First-principles data

CuAg2Zn3 [P-3m1] was studied in r²SCAN, where its theoretical density equals 9.04 g cm⁻³, its formation energy with respect to competing phases equals 57 meV/atom, its crystal binding energy relative to isolated atoms equals 2.36 eV atom⁻¹ and its density of states at the Fermi level equals 0.24 per eV per atom.
ordered ZnTe₀.₇₅S₀.₂₅ [No. 26] was studied in r2SCANh, where its calculated VBM–CBM gap equals 2.37 eV.
Within HSE, CsCN₃ [No. 2] is found to have an atomic volume of 22.9 Å³ per atom.
AlBa₃O₄F [No. 140] was studied in G0W0@r2SCAN (with r2SCAN's spin-orbit coupling added), where its smallest direct bandgap in single-shot GW (G₀W₀) with spin–orbit effects equals 6.34 eV and its lowest direct bandgap relative to the fundamental bandgap (one-shot GW with spin-orbit interaction) equals 0.00 eV.
Pd₂P₃S [No. 15] was studied in r2SCAN+rVV10, where its formation energy equals -0.49 eV atom⁻¹.
AlBeF₅ [No. 15] (temperature: 300, grain: 20) was studied in Boltzmann equation in r2SCAN, where its mean κ_lat at T = 300 K obtained by solving the phonon Boltzmann equation with r2SCAN force constants equals 8.32 W/m·K, its κ_lat along the lowest-conductivity axis (T = 300 K, BTE, r²SCAN) equals 4.58 W/m·K, its max/min LTC anisotropy at 300 K (DFT-r2SCAN + BTE) equals 2.52, its average relative linewidth ⟨Γ/ω⟩ at 300 K from the r2SCAN phonon Boltzmann equation equals 1.56 %, its r2SCAN BTE coherent share of κ_lat at 300 K equals 6.23 % and its average lattice thermal conductivity at 300 K for a grain size of 20 nm (r2SCAN) equals 4.9 W/m·K.
Measurements on CaHBr (P4/nmm) find a density of 3.41 g/cm³ (PbFCl type). Within r2SCAN+rVV10, CaHBr [P4/nmm] is found to have a theoretical density of 3.47 g cm⁻³, a formation energy with respect to competing phases of -41 meV/atom and a crystal binding energy relative to isolated atoms of 3.56 eV atom⁻¹.
Y₂La₄O₉ [No. 12] was studied in r²SCAN, where its net spin moment equals 0.00 Bohr magnetons per atom.
Within r²SCAN, ZrLu₃N₄ [No. 221] is found to have a current spin polarization (I_maj − I_min)/(I_maj + I_min) of 0.00 %, a minimum plasma frequency over all directions of 4.83 eV, a largest principal plasma frequency of 4.83 eV, a ρ × λ of 19.8 10⁻¹⁶ Ω m², a resistivity times electron mean free path along the axis where the product is smallest of 19.8 10⁻¹⁶ Ω m² and a ρλ along the worst axis of 19.8 10⁻¹⁶ Ω m².
Na4Cl [R-3m] was studied in r²SCAN, where its formation energy equals -0.77 eV atom⁻¹.
Within r2SCAN's bands fitted to HSE06's (with spin-orbit coupling), RhBiTe [No. 198] (temperature: 600, bands: hse06, carriers: holes, doping: 19) is found to have a HSE06 band gap of the underlying bands, including spin–orbit coupling of 0.28 eV.
Within r²SCAN, Al₂CN [No. 6] is found to have a modulus of rigidity of 92 GPa and an E-modulus of 235 GPa.
Within derived from AMSET without the carriers' screening of phonons (r2SCAN's bands fitted to HSE06's, with spin-orbit coupling), and from the phonons' Boltzmann equation (r2SCAN+rVV10), PdBa₄P₂ [No. 122] (temperature: 300) is found to have a maximum n-type thermoelectric figure of merit at 600 K (κL scaled from 300 K) of 0.67.
Within r2SCAN+rVV10, BiIn [No. 129] is found to have a theoretical density of 8.81 g cm⁻³, a crystal binding energy relative to isolated atoms of 2.62 eV atom⁻¹ and a density of states at the Fermi level of 0.233 per eV per atom.
When GaAgO2 (R-3m) is measured, the band gap is 2.38 eV (α, delafossite). α-GaAgO₂ was studied in HSE, where its calculated VBM–CBM gap equals 2.03 eV.
Within r²SCAN, beta′-MoO₃ is found to have an incompressibility of 33 GPa.